Simulation summary

When NaBa₂Fe₃O₇ [P4̄2₁m] is calculated with r2SCAN+U, the V/N is 15.3 Å3/atom.